formula  space group  method  result
ordered VRuSb₀.₅As₀.₅  Pm, No. 6  r2SCAN  m_e* at 9° from [101] 0.55 m_e; m_e* at 9° from [101̄] 0.58 m_e; electron m* (∥ b) 0.60 m_e
C6H9AsO6  R3c  r2SCAN+rVV10  effective mass of electrons in the (001) plane 13 m_e; m_e* along c 16 m_e
BaCu₂Se₂ (barium copper selenide)  Fddd, No. 70  r2SCAN  m_e* along c 0.17 m_e; m_e* along a 0.21 m_e; electron m* (∥ b) 0.24 m_e
PaKTe₂Cl  P2₁/m, No. 11  r2SCAN+rVV10  electron m* (∥ b) 7.1 m_e; conduction-band effective mass at 5° from the c axis 25 m_e
(C4N4S4Cl2)(PF6)  C2/c  r2SCAN+rVV10  m_e* at 5° from [101] 3.0 m_e; electron m* (∥ b) 20 m_e; [101̄]-direction electron mass 26 m_e
Fe₄O₅F₃  Pc, No. 7  r2SCAN+U  m_e* along c 7.9 m_e; electron m* (∥ b) 8.5 m_e
Mn₃Sb₅O₉I₃  P1̄, No. 2  r2SCAN+U+rVV10  m_e* at 13° from [101] 0.76 m_e; effective electron mass at 13° to the b* axis 2.5 m_e; m_e* at 15° from [101̄] 7.1 m_e
ordered RbI₀.₅Br₀.₂₅Cl₀.₂₅  P2/m, No. 10  r2SCAN+rVV10  out-of-plane (⊥ ab) electron effective mass m* 0.36 m_e; m_e* along a 0.39 m_e; electron m* (∥ b) 0.39 m_e